Simulation summary

Q: What does rev-vdW-DF2 give for hexagonal AgCu2In (P-6m2)?
A: The N(E) within ~0.2 eV of EF is 0.340 states/eV per atom.

Q: What does optB88-vdW give for orthorhombic NbRe (Cmme)?
A: The N(E) within ~0.2 eV of EF is 0.823 states/eV per atom and the avg. Fermi velocity vF is 5.203 10⁵ m/s.

Task: estimate the r2SCAN result for W2AgPt (Pmm2) (on the lattice of W2IrPt).
Answer: N(E) within ~0.2 eV of EF 0.464 states/eV per atom, avg. Fermi velocity vF 4.351 10⁵ m/s, direction-averaged Drude plasma frequency 4.560 eV and bulk resistivity × MFP, directional mean 13.34 10⁻¹⁶ Ω m²

Q: What does r2SCAN give for IrCuAl (P3m1)?
A: The N(E) within ~0.2 eV of EF is 0.400 states/eV per atom, the avg. Fermi velocity vF is 5.992 10⁵ m/s, the VRH shear modulus G is 82.99 GPa, the aggregate Young's modulus Y (VRH) is 217.8 GPa, the elastic modulus C11 is 334.6 GPa and the elastic modulus C12 is 128.8 GPa.

Q: What does r2SCAN give for IrO2 (P42/mnm) (+2.4% biaxial strain in the (001) plane)?
A: The N(E) within ~0.2 eV of EF is 0.510 states/eV per atom, the strain-induced change in total energy is 17.36 meV atom⁻¹ and the mean biaxial stress (tension positive) is 10.45 GPa.

Q: What does AM05 give for cubic CaNiCl3 (Pm-3m)?
A: The N(E) within ~0.2 eV of EF is 0.283 states/eV per atom.

Q: What does PBE give for trigonal ZrNbC2 (P-3m1)?
A: The N(E) within ~0.2 eV of EF is 0.351 states/eV per atom and the avg. Fermi velocity vF is 5.066 10⁵ m/s.

Q: What does WC give for AlB2-type titanium diboride (+2% biaxial strain in the (0001) plane)?
A: The N(E) within ~0.2 eV of EF is 0.126 states/eV per atom.

Task: estimate the PBEsol result for TaW2 (I4/mmm).
Answer: N(E) within ~0.2 eV of EF 0.385 states/eV per atom, avg. Fermi velocity vF 8.180 10⁵ m/s, VRH shear modulus G 129.5 GPa, aggregate Young's modulus Y (VRH) 337.4 GPa, elastic modulus C11 482.2 GPa and elastic modulus C12 189.7 GPa

Task: estimate the r2SCAN result for Ni3Sn-type ZrNi3.
Answer: N(E) within ~0.2 eV of EF 0.244 states/eV per atom

Q: What does optB86b-vdW give for CsCl-type cobalt monoaluminide?
A: The N(E) within ~0.2 eV of EF is 0.416 states/eV per atom, the direction-averaged Drude plasma frequency is 3.999 eV and the bulk resistivity × MFP, directional mean is 17.14 10⁻¹⁶ Ω m².

Task: estimate the LDA (VWN) result for gamma-MoC (P-6m2).
Answer: N(E) within ~0.2 eV of EF 0.212 states/eV per atom, avg. Fermi velocity vF 5.664 10⁵ m/s, direction-averaged Drude plasma frequency 4.306 eV, intraband plasma energy for polarisation parallel to the basal plane 4.466 eV, Drude ħω_p (c-axis component) 3.964 eV and bulk resistivity × MFP, directional mean 16.01 10⁻¹⁶ Ω m²

Task: estimate the PBEsol result for rhombohedral CuAl6 (R-3) (on the lattice of AgAl6).
Answer: N(E) within ~0.2 eV of EF 0.385 states/eV per atom

Task: estimate the PBEsol result for fcc aluminium.
Answer: N(E) within ~0.2 eV of EF 0.379 states/eV per atom, avg. Fermi velocity vF 15.05 10⁵ m/s, elastic modulus C11 124.9 GPa, elastic modulus C12 62.13 GPa and elastic modulus C44 42.11 GPa
Experimentally, it has a C11 of 106.9 GPa (fcc, single crystal), a C12 of 61.3 GPa (fcc) and a C44 of 28.2 GPa (fcc, single crystal).

Q: What does PBEsol give for cubic LuNi2Sn (Fm-3m) (on the lattice of LuPd2Sn)?
A: The N(E) within ~0.2 eV of EF is 0.722 states/eV per atom, the avg. Fermi velocity vF is 4.041 10⁵ m/s and the largest on-site spin moment is 0.000 μ_B.

Q: What does LDA give for tetragonal Ta3Al5 (P4/mmm)?
A: The N(E) within ~0.2 eV of EF is 0.433 states/eV per atom.

Task: estimate the PBEsol result for WNbC2 (Pmm2) (on the lattice of WVC2).
Answer: N(E) within ~0.2 eV of EF 0.522 states/eV per atom, avg. Fermi velocity vF 4.204 10⁵ m/s, direction-averaged Drude plasma frequency 5.585 eV and bulk resistivity × MFP, directional mean 8.067 10⁻¹⁶ Ω m²

Task: estimate the PBEsol result for tetragonal Mo3Ru2Al (P4/mmm) (on the lattice of Ta3Ru2Al).
Answer: N(E) within ~0.2 eV of EF 1.093 states/eV per atom, direction-averaged Drude plasma frequency 4.509 eV, intraband plasma energy for polarisation parallel to the basal plane 5.306 eV, Drude ħω_p (c-axis component) 2.167 eV, bulk resistivity × MFP, directional mean 8.817 10⁻¹⁶ Ω m² and in-plane ρλ product 6.322 10⁻¹⁶ Ω m²

Task: estimate the SCAN result for Ni3S2 (R32).
Answer: N(E) within ~0.2 eV of EF 0.379 states/eV per atom

Q: What does r2SCAN give for trigonal InAuPdSn (P3m1)?
A: The N(E) within ~0.2 eV of EF is 0.482 states/eV per atom, the avg. Fermi velocity vF is 8.330 10⁵ m/s, the direction-averaged Drude plasma frequency is 7.137 eV, the intraband plasma energy for polarisation parallel to the basal plane is 7.697 eV, the Drude ħω_p (c-axis component) is 5.859 eV and the bulk resistivity × MFP, directional mean is 9.553 10⁻¹⁶ Ω m².

Task: estimate the PBEsol result for cubic HfRh3 (Pm-3m).
Answer: N(E) within ~0.2 eV of EF 0.864 states/eV per atom, avg. Fermi velocity vF 4.362 10⁵ m/s, direction-averaged Drude plasma frequency 6.045 eV and bulk resistivity × MFP, directional mean 7.113 10⁻¹⁶ Ω m²

Q: What does PBEsol give for NbMo3 (P4/mmm)?
A: The N(E) within ~0.2 eV of EF is 0.515 states/eV per atom, the avg. Fermi velocity vF is 7.188 10⁵ m/s, the VRH shear modulus G is 111.3 GPa, the aggregate Young's modulus Y (VRH) is 291.8 GPa, the elastic modulus C11 is 396.1 GPa and the elastic modulus C12 is 221.3 GPa.

Task: estimate the PBE+SOC result for A15 V3Ge (Pm-3n).
Answer: N(E) within ~0.2 eV of EF 1.488 states/eV per atom

Q: What does PBE give for TiAl3-type NbGa3 (on the lattice of NbAl3)?
A: The N(E) within ~0.2 eV of EF is 0.162 states/eV per atom and the avg. Fermi velocity vF is 3.337 10⁵ m/s.

Task: estimate the PBEsol result for hexagonal CaHg2 (P6/mmm).
Answer: N(E) within ~0.2 eV of EF 0.491 states/eV per atom, avg. Fermi velocity vF 5.985 10⁵ m/s, VRH shear modulus G 20.60 GPa, aggregate Young's modulus Y (VRH) 53.82 GPa, elastic modulus C11 108.3 GPa and elastic modulus C12 58.40 GPa

Task: estimate the PBEsol result for trigonal InAuAgSn (P3m1) (on the lattice of InAuPdSn).
Answer: N(E) within ~0.2 eV of EF 0.295 states/eV per atom, avg. Fermi velocity vF 11.22 10⁵ m/s, direction-averaged Drude plasma frequency 7.248 eV, intraband plasma energy for polarisation parallel to the basal plane 7.731 eV, Drude ħω_p (c-axis component) 6.169 eV and bulk resistivity × MFP, directional mean 11.32 10⁻¹⁶ Ω m²

Q: What does r²SCAN+rVV10+SOC give for hexagonal Au2AgSn (P-6m2)?
A: The N(E) within ~0.2 eV of EF is 0.464 states/eV per atom and the avg. Fermi velocity vF is 7.918 10⁵ m/s.

Task: estimate the r2SCAN result for cubic Mg2Zn (Fm-3m).
Answer: N(E) within ~0.2 eV of EF 0.461 states/eV per atom, avg. Fermi velocity vF 9.583 10⁵ m/s, direction-averaged Drude plasma frequency 7.479 eV and bulk resistivity × MFP, directional mean 9.280 10⁻¹⁶ Ω m²

Q: What does WC give for hexagonal TiWRuC (P-6m2)?
A: The N(E) within ~0.2 eV of EF is 0.533 states/eV per atom.

Q: What does PBE give for tetragonal TiAg2Al (P4mm) (on the lattice of TiCu2Al)?
A: The N(E) within ~0.2 eV of EF is 0.573 states/eV per atom and the avg. Fermi velocity vF is 4.109 10⁵ m/s.

Task: estimate the AM05 result for Pd3Cu3Sn2 (P-6m2).
Answer: N(E) within ~0.2 eV of EF 0.407 states/eV per atom

Q: What does r2SCAN give for hexagonal rhenium diboride (-1% uniaxial strain along [0001])?
A: The N(E) within ~0.2 eV of EF is 0.191 states/eV per atom, the strain-induced change in total energy is 3.113 meV atom⁻¹ and the uniaxial stress σ (positive in tension) is -10.92 GPa.